Calculated properties

At the DD-PBE0 on HSE06 geometries level, In on P's site in zinc-blende InP (F-43m) (charge +1, spin 3/2, about Td symmetry) shows a total indium spin population of 1.92 electrons and a total phosphorus spin population of 1.08 electrons.
At the DD-PBE0 on HSE06 geometries level, the N_O–N_O complex in bixbyite diindium trioxide (q = +2, S = 1, approximate C2 symmetry) shows a total indium spin population of 0.14 electrons, a total nitrogen spin population of 1.67 electrons and a total oxygen spin population of 0.19 electrons.